amorphous InGaZnO₄ with a surface OH density of 6.9 nm⁻², N atom (bonded to 2 C and Hf; one of 2 alike) of intact adsorbed HfCp(NMe2)3, coverage = 0.86/nm2 | r²SCAN+rVV10 (remark: one small patch, and a learned potential made the glass; the surface is metastable, as it has a lower form) | bond length N-C: 1.45 Å | bond length N-Hf: 2.06 Å | height above the adsorbate-free surface's top heavy atom: 3.1 Å